First-principles data

1. CaLa2Se3 (P-3m1): DFT (r2SCAN) energy of formation -2.27 eV per atom
2. tetragonal Ca$_2$MgAuN (P4/mmm, no. 123), with the lattice vectors of Ca$_2$MgZnN: SOGGA elastic constant C33 123.5 GPa, elastic constant C44 33.30 GPa, Poisson's ratio (Hill average) 0.255, longitudinal speed of sound in a polycrystal 4.490 km/s, transverse speed of sound in a polycrystal 2.577 km/s, elastic Debye temperature 314.2 K
3. rhombohedral Ta$_4$Mo (R$\bar{3}$m, no. 166): hybrid DFT (HSE06) elastic constant C33 355.0 GPa, elastic constant C44 89.59 GPa, Poisson's ratio (Hill average) 0.342, longitudinal speed of sound in a polycrystal 4.538 km/s, transverse speed of sound in a polycrystal 2.226 km/s, elastic Debye temperature 286.9 K
4. Sr9Cd4Bi9 (Pbam), -1% biaxial strain in the (010) plane: optB88-vdW calculated band gap 0.00 eV
5. Mg3Zn3P4 (P-43m): DFT (LDA) volume 18.7 Å³ per atom
6. orthorhombic Y$_5$N$_3$O$_3$ (Pmm2, no. 25): GW (G0W0@r²SCAN) calculated smallest direct gap 3.444 eV
7. MnFe3Co3 (Fmm2): MACE-MPA-0 (machine-learned potential) volume 11.5 Å³ per atom
8. Ti2C (P-3m1): DFT-PBEsol bulk modulus 141 GPa
9. ZnAl4As4Se (R3m): DFT-PBEsol (remark: without LO-TO splitting) top optical phonon 381 cm⁻¹
10. monoclinic Ca$_2$Sc$_3$O$_6$ (C2/m, no. 12): DFT-PBEsol calculated band gap 0.00 eV
11. tetragonal LiNbIrAl (P$\bar{4}$2m, no. 111), (100) plane strained biaxially by +0.8%: HSEsol density of states within about 0.4 eV of the Fermi level 0.133 states/eV per atom, energy relative to the unstrained cell 1.624 meV/atom, mean in-plane stress, positive in tension 2.254 GPa
12. tetragonal NbNi$_2$Al (P4/mmm, no. 123): PET-OMat-S (machine-learned potential) energy of formation -0.43 eV per atom